amorphous In-Ga-Zn-O (In:Ga:Zn = 2:3:1), O atom (bonded to 2 In and 2 Ga; 3.30 Å from the defect) at interstitial H (charge -1; as a hydroxyl; nearest metals Zn at 2.4 Å, In at 2.5 Å, In at 2.5 Å, Ga at 2.7 Å and Ga at 2.7 Å)
functional: r2SCAN meta-GGA
remark: not checked against measurements; a learned potential made the glass; metals trap two of the electrons, and in HSE06 such forms are almost never as stable as charge +1; without the cell's charged background, about 0.2 eV higher per unit of positive charge; with the core hole its sign may differ
initial-state O 1s binding-energy shift (relative to its element's mean in the defect-free film): 0.01 eV
initial-state O 1s binding-energy shift (relative to the same atom without the defect): 0.48 eV

Ge→Al substitution (Ge in place of Al) at the Σ3 (112)[1-10] symmetric tilt GB in CsCl-structure RhAl, substituting for Al 1.3 Å from the boundary plane, one solute atom per 0.87 nm²
functional: r2SCAN meta-GGA
remark: not checked against measurements
segregation energy from a substitutional site in bulk RhAl (negative if bound): -0.54 eV

gas-phase formation of SiH2Br2 and SiH3Br from SiHBr3 and SiH4 via ligand exchange
functional: ωB97X-D3(BJ)
reaction entropy at 298 K and 1 bar: 20.0 J/(mol K)
zero-point contribution to the reaction enthalpy: 4.0 kJ/mol

a-GeSe2, reaction Ge-Se + HF → Ge-F + H-Se of one molecule with one Ge-Se bond, at one 2.38 Å bond picked as typical, with the attacked Ge bonded to 4 Se, and the leaving Se to 2 Ge at an angle of 80° to the bond
functional: rev-vdW-DF2 on r2SCAN+rVV10 geometries
remark: barely checked against measurements; a learned potential made the glass; probably about 0.2 eV too low, to judge by coupled cluster on molecules
transition-state energy (relative to the free gas and the empty glass): 0.89 eV
activation barrier (from the molecule's lowest state beside the bond): 1.22 eV

amorphous In-Ga-Zn-O (In:Ga:Zn = 1:3:6), Zn atom (bonded to 4 O and 1 H; to 4 O without the defect; 1.83 Å from the defect) at interstitial H (charge -1; as H on metal; nearest metals Zn at 1.6 Å, Zn at 1.8 Å, Ga at 2.5 Å, Zn at 3.1 Å and Zn at 3.3 Å)
functional: LAK on r2SCAN geometries
remark: such values missed their lab check; a learned potential made the glass; usually not the lowest form at this charge; the sign means little, as η is near 1
quadrupole coupling C_Q of ⁶⁷Zn: -11.2 MHz

AlH2 adspecies on the Al termination of NiAl(100)
functional: rev-vdW-DF2
shortest bond from adsorbate Al to surface Al: 2.70 Å
shortest bond from adsorbate H to surface Al: 1.69 Å
longest Al-H bond length within the adsorbate: 1.80 Å

amorphous SiO2 with a free OH density of 1.4 nm⁻², etch step (*O)3Si(OH) + HF(g) + NH3(g) → (*O)2SiF(OH) + *OH + NH3(g) (HF breaking the Si-O back bond, with NH3 as the proton's relay), at the Si that starts bonded to O at 1.62, O at 1.63, O at 1.65 and O at 1.66 Å, whose 1.66 Å bond breaks, 1.45 nm² cell
functional: HSE06-D3(BJ)//r2SCAN+rVV10
remark: one patch of a glass that a learned potential made; one site of one small amorphous model; other bonds change too; the surface is metastable, as it has a lower form
theoretical gap of the thin slab with its surface states (after the step, with any gaseous product gone): 6.85 eV
highest occupied level of the slab (after the step, with any gaseous product gone, relative to vacuum): -8.42 eV
lowest unoccupied level of the slab (after the step, with any gaseous product gone, relative to vacuum): -1.57 eV

formation of the NiPr2⁻ fragment ion from gas-phase MoCl5(NiPr2)⁻ by neutral loss of MoCl5
functional: ωB97M-V//ωB97X-D3(BJ)
remark: not checked against measurements
dissociation energy at 0 K: 4.68 eV

bare, unpassivated (10-10) AlN, surface N atom (bonded to 3 Al, and to Ti of the adsorbate; 0.2 Å above the adsorbate-free surface's top heavy atom) beside the adsorbed product of the step Ti(NMe2)4 → Ti(NMe2)3* + NMe2*, coverage 1.08 per nm²
functional: r2SCAN ΔSCF on r2SCAN+rVV10 geometries
remark: its lab check passed, but had no case like this; the product may have lower forms
core-level N 1s binding energy (from the vacuum level of the adsorbate-free surface, calibrated to one measured line): 401.43 eV
core-level N 1s binding-energy shift (relative to the substrate's own line): 0.32 eV
initial-state part of the N 1s shift (relative to the substrate's own line): 0.83 eV
final-state (screening) part of the N 1s shift (relative to the substrate's own line): -0.51 eV

amorphous In-Ga-Zn oxide (In:Ga:Zn = 4:1:1), O atom (bonded to 2 Ga and 1 Zn; 3.28 Å from the defect) at an O vacancy holding one H (charge -1; as H on metal; the missing O was bonded to 2 In, 1 Ga and 1 Zn; nearest metals Zn at 2.0 Å, In at 2.2 Å, In at 2.3 Å, Ga at 2.5 Å and Ga at 3.3 Å)
functional: r2SCAN meta-GGA
remark: not checked against measurements; a learned potential made the glass; it may ionize in a larger cell; metals trap two of the electrons, and in HSE06 such forms are almost never as stable as charge +1; without the cell's charged background, about 0.2 eV higher per unit of positive charge; with the core hole its sign may differ
initial-state O 1s binding-energy shift (relative to its element's mean in the defect-free film): 0.31 eV
initial-state O 1s binding-energy shift (relative to the same atom without the defect): -0.03 eV

one Co atom coadsorbed with 0.25 monolayer of O on Ir(111)
functional: RPBE
remark: the same calculation in r2SCAN+rVV10 missed its lab check on metal adatoms; a lower site may have been missed; the adatom is metastable, as it's lower once it enters or rearranges the surface; functionals disagree on its spin; the added element's arrangement is assumed
adsorption energy from the free atom (negative if bound): -3.829 eV

restructured clean β-Si3N4(0001) after a surface uptake of 6.0 HF nm⁻², removal of one surface atom as NH3(g), 1.50 nm² cell
functional: rev-vdW-DF2//r2SCAN+rVV10
remark: not checked against measurements; a rebuilt layer, which a real surface needn't reach; an upper bound
removal energy (at the easiest site found, with any ligands taken from the surface): 5.30 eV

O vacancy near the interface of SiO2 on the polar faces of GaN, 1.1 Å into the amorphous SiO2 from interface 2, the N face, (000-1), of GaN against SiO2, total charge 0, reaction: Si-Si + a free H atom → Si• + H-Si, or a bridge of H
functional: r2SCAN meta-GGA
remark: one path at one site in one model; not checked against measurements
forward barrier: 0.47 eV
reverse barrier: 1.66 eV
reaction energy (final less initial state): -1.19 eV

pristine Ta(110), surface Ta atom (bonded to 10 Ta, and to O of the adsorbate; 0.1 Å above the adsorbate-free surface's top heavy atom; Ta-Ta 2.85 to 3.39 Å, Ta-adsorbate O 2.09 Å) beside intact adsorbed hexafluoroacetylacetone (enol), coverage 0.81 per nm²
functional: r2SCAN ΔSCF on r2SCAN+rVV10 geometries
remark: its lab check passed, but had no case like this
core-level Ta 4f7/2 binding energy (from the Fermi level, calibrated to one measured line): 22.51 eV
core-level Ta 4f7/2 binding-energy shift (relative to the substrate's own line): 0.95 eV
initial-state part of the Ta 4f7/2 shift (relative to the substrate's own line): 1.02 eV
final-state (screening) part of the Ta 4f7/2 shift (relative to the substrate's own line): -0.07 eV

copper (Cu) [Fm-3m], ordered alloy with Y substituting for 1 of 16 Cu atoms, neutral Cu15Y cell of symmetry Im-3m, in tension along [110], other stresses relaxed
functional: r2SCAN meta-GGA
remark: not checked against measurements; earlier instabilities weren't tested
ideal tensile strength (first peak of the true stress): 2.87 GPa
engineering tensile strain at the peak stress: 6.2 %
change in the ideal tensile strength from the pure host's: -47.2 %

4H-carborundum, Mg atom occupying a Si lattice site next to a Ge atom occupying a Si lattice site (Mg_Si–Ge_Si), on the hexagonal site of Si and the quasi-cubic site of Si, net spin 3 μB at charge +1 and 2 μB at charge 0
functional: DD-r2SCAN
remark: the pair isn't bound at some charges; such barriers missed their lab check, and real ones can be far lower
classical capture barrier from the configuration-coordinate curves (hole capture at charge 0): 0.03 eV
Marcus capture barrier (hole capture at charge 0): 0.02 eV

monoclinic zirconium(IV) oxide [P2_1/c], Pb atom occupying a Zr lattice site (Pb_Zr), net spin 1 μB at charge +1 and 0 μB at charge 0
functional: DD-r2SCAN + one-dimensional multiphonon theory with HSE06 coupling
remark: the host also self-traps holes; from an extrapolated curve; near or past the s-wave limit, so it only shows fast capture; such values missed their lab check badly, and real capture can be far faster
direct multiphonon capture cross-section at 300 K (hole capture at charge 0): 2.2e-14 cm²

gas-phase dissociative electron attachment e⁻ + CrO2(OH)(OiPr) → CrO(OH)(OiPr) + O⁻
functional: r2SCAN-D4//ωB97X-D3(BJ)
remark: not checked against measurements; the double hybrid and the other functionals disagree
thermochemical threshold energy at 0 K: 3.75 eV

a-GaZnO (Ga:Zn = 1:1), O atom (bonded to 1 Ga and 2 Zn; to 2 Ga and 1 Zn without the defect; 3.76 Å from the defect) at interstitial H (charge +1; as a hydroxyl; nearest metals Ga at 2.4 Å, Zn at 2.6 Å, Zn at 2.9 Å, Ga at 3.2 Å and Zn at 3.2 Å)
functional: r2SCAN meta-GGA
remark: such values missed their lab check; a learned potential made the glass; includes a lasting rearrangement of the glass
quadrupole coupling C_Q of ¹⁷O: 4.80 MHz
field-gradient asymmetry η: 0.56

InAl3As4 [P-43m], Nb on Al's site, an ordered alloy
functional: DD-RSH-CAM
emission width at 300 K (electron capture at charge +1): 0.22 eV

gas-phase protolysis Ir(acac)(CO)2 + PH3 → Ir(PH2)(CO)2 + Hacac, Hacac: acetylacetone (enol), acac: acetylacetonate
functional: transition-state theory with Eckart tunneling on r2SCAN-D4//ωB97X-D3(BJ)
remark: the same calculation in ωB97M-V missed its lab check on rates; in ωB97M-V at 300 °C it's limited by the products' separation, so only an upper bound
log10 of the rate constant in cm³ molecule⁻¹ s⁻¹ (100 °C, high-pressure limit): -26.0
log10 of the rate constant in cm³ molecule⁻¹ s⁻¹ (200 °C, high-pressure limit): -22.0
log10 of the rate constant in cm³ molecule⁻¹ s⁻¹ (300 °C, high-pressure limit): -19.3
log10 of the rate constant in cm³ molecule⁻¹ s⁻¹ (400 °C, high-pressure limit): -17.5

the aqueous cleavage of the Si-O bond of Si(OH)2F-OSiH3 (a cluster model of SiO2) by HF, 4 further explicit waters, etchant at 1 mol/L, associative path
functional: ωB97M-V/C-PCM//B3LYP-D4
remark: this method missed its lab check
Gibbs energy of the reactant complex relative to the separated reactants (25 °C): 38.3 kJ/mol
Gibbs energy of the first transition state relative to the separated reactants (Si-F forms, 25 °C): 49.6 kJ/mol
Gibbs energy of the first intermediate relative to the separated reactants (adduct, 25 °C): 24.6 kJ/mol
Gibbs energy of the second transition state relative to the separated reactants (H transfer, 25 °C): 47.6 kJ/mol
Gibbs energy of the second intermediate relative to the separated reactants (adduct, 25 °C): 37.8 kJ/mol
Gibbs energy of the product complex relative to the separated reactants (25 °C): 18.5 kJ/mol

the aqueous cleavage of the Hf-O bond of HfF3-OHf(OH)3 (a cluster model of HfO2) by water, 3 further explicit waters, in pure water, hydrolysis
functional: ωB97M-V/SMD//B3LYP-D4
remark: this method missed its lab check; the metal has fewer neighbors than in many solids, so may react far more easily than its film; the metal may hold too few waters; ωB97M-V's barriers on metals are below measured ones; forms with a further bridge, which can be much lower, were left out
Gibbs energy barrier at 25 °C (largest rise from the reactants or any minimum reached first): 63.8 kJ/mol
log10 of the Eyring rate per bond in s⁻¹ (25 °C, in pure water): 1.6

hafnium zirconate (HfZrO4) [Pc], N atom occupying an O lattice site next to a C atom occupying an O lattice site (N_O–C_O), polar orthorhombic phase, Hf and Zr in alternate (001) planes, charge 0, spin 1/2, on the O site with 2 Hf and 2 Zr at a mean 2.19 Å and the O site with 2 Hf and 2 Zr at a mean 2.19 Å, about C1 symmetry, nucleus: Zr with 6 O at 2.01 to 2.77 Å, 1 N at 2.17 Å and 1 C at 2.20 Å, 2.2 Å from the atom with the most spin
functional: PBEsol on HSE06 geometries
remark: the isotropic part is numerically unsure by about 3 MHz; the isotropic part lacks core polarization
isotropic ⁹¹Zr hyperfine coupling a: 8.18 MHz